At the PBE+D3(BJ) level, BiSe2 (C2/m, No. 12) shows a shortest interatomic distance involving Bi of 2.771 Å.